{"compound": "RbNp₂F₁₁", "space_group": "Ibam", "method": "r2SCAN shifted to the HSE06 gap", "direct absorption onset at α = 1 μm⁻¹ [eV]": 3.67, "computed blueshift of the absorption onset from the bandgap [eV]": 0.01, "direct absorption onset at α = 10 μm⁻¹ [eV]": 6.21, "linear absorption coefficient (direct transitions, 589 nm) [per μm]": 0.00, "ideal solar cell efficiency η (thickness L = 0.5 μm, direct absorption) [%]": 0.3}